Calculated properties

[HSE06] platinum indium arsenide (Pt8In2As) in P4/mmm, cell and coordinates from the r²SCAN meta-GGA: ballistic-limit conductance per cross-sectional area, current crossing the (001) plane = 0.264 ×10¹⁵ S/m², ballistic-limit conductance per cross-sectional area, current crossing the (100) plane = 0.353 ×10¹⁵ S/m², ballistic-limit conductance per cross-sectional area, current crossing the (110) plane = 0.364 ×10¹⁵ S/m², ballistic-limit conductance per cross-sectional area, current crossing the (101) plane = 0.346 ×10¹⁵ S/m², ballistic-limit conductance per cross-sectional area, current crossing the (111) plane = 0.360 ×10¹⁵ S/m²
[B2GP-PLYP-D3(BJ)//ωB97X-D3(BJ)] electron-impact fragmentation of InCl(NH2)2 gas into the positive ion InCl(NH2)⁺ and the negative ion NH2⁻ (remark: not checked against measurements): thermochemical threshold at 0 K = 9.73 eV
[HSE06] wurtzite CdS in P63mc, As on Cd's site (remark: a charge may not be stable): free-to-bound emission linewidth at 300 K (electron capture in charge state +2) = 0.43 eV
[DD-r2SCAN] 4H-SiC in P63mc, W interstitial (W_i), total magnetic moment 1 μB for q = +1 and 0 μB for q = 0 (remark: from an extrapolated curve; such barriers missed their lab check, and real ones can be far lower): hole capture barrier Eb (classical, CCD, initial charge state q = 0) = 1.93 eV
[r2SCAN-D4//ωB97X-D3(BJ)] reaction MoO(NH2)(g) + e⁻ → MoO(g) + NH2⁺(g) + 2e⁻ (remark: not checked against measurements): thermochemical threshold at 0 K = 14.97 eV
[r2SCAN+rVV10] WSe2 (4 ML, layer sequence AbA BcB AbA BcB), registry given bottom first, anions in caps, applied Ez = D/ε0 with z pointing up, frozen ions, vacuum potential offset is upper side minus lower side, applied ramp subtracted (remark: not checked against measurements): dipole potential step at E_ext = -2 V/nm = -4488.4 mV, dipole potential step at E_ext = -1 V/nm = -2266.7 mV, dipole potential step at E_ext = -0.4 V/nm = -935.0 mV, dipole potential step at E_ext = 0 V/nm = -47.1 mV, dipole potential step at E_ext = 0.4 V/nm = 840.7 mV, dipole potential step at E_ext = 1 V/nm = 2172.5 mV
[HSE06-D3(BJ)//r2SCAN+rVV10 with a CCSD(T) cluster correction] otherwise Cl-terminated Si(001)-(2×1), reaction PH3(g) → PH2* + H* (dissociative adsorption) at the two atoms of one dimer (bare Si and bare Si), surface cell area 2.36 nm² (remark: not checked against measurements): binding energy before reaction (negative if bound) = -1.46 eV, reaction energy with the separated reactants as the zero of energy, to the product = -2.54 eV
[ωB97M-V//ωB97X-D3(BJ)] gas-phase dissociation GaMe2Br → GaMeBr + CH3 (remark: not checked against measurements): energy required to break the bond at T = 0 K = 3.17 eV